formula  space group  method  calculated bandgap energy [eV]
Zn2HgCdSe4  Cm, No. 8  ωB97X  5.3